{"compound": "W-doped rutile GeO2 (P42/mnm) with 6.25% of the Ge sites substituted (2.2×10²¹ cm⁻³)", "system": "q = 0 dopants in a periodic supercell, undoped-host r2SCAN lattice parameters, site symmetry D2h, scalar-relativistic", "method": "HSE06 on r2SCAN geometries", "remark": "not checked against measurements; another form is close in energy, and other methods may prefer it", "computed mean energy of the second-lowest majority-spin W d level in the gap (above the valence band edge) [eV]": 3.05, "computed bottom of the second-lowest majority-spin W d level in the gap (above the valence band edge) [eV]": 3.02, "computed top of the second-lowest majority-spin W d level in the gap (above the valence band edge) [eV]": 3.09, "filling of the second-lowest majority-spin W d level in the gap [%]": 100, "share on W of the second-lowest majority-spin W d level in the gap [%]": 70}